DFT results

| Compound | Space group | System | Theory | MLIP molecular adsorption energy of CH₄ (MLIP-relaxed structures) [eV] |
|---|---|---|---|---|
| AlMnZr (100) | No. 38 | - | PET-MAD | -0.19 |
| NiSb3 | Im-3 | (100) surface | PET-MAD | -0.21 |
| AuPdY (130) | No. 63 | - | PET-MAD | -0.36 |
| Ni₂DyP₂ (103) | No. 139 | - | PET-MAD | -0.28 |
| schiavinatoite (NbBO₄) | - | (101) surface | PET-MAD | -0.20 |